Computed values

At the r2SCAN level, the Vac_Cd[0] defect in monoclinic HfCdRb₂O₄ in P2/m, #10 (Cd-rich) shows a formation energy of 4.6 eV.
At the r2SCAN level, the Vac_O[0] defect in rhombohedral potassium bismuthate (KBiO₃) in R-3, #148 (O-rich) shows a formation energy of 1.6 eV.
According to r2SCAN, a neutral O vacancy in Ta9O21(AsO4) in I-4 (O-rich) has a formation energy of 2.5 eV.
At the PBEsol level, the Vac_O[0] defect in rhombohedral SnBaAs₂O₆ in R-3m, #166 (O-rich) shows a formation energy of 3.4 eV.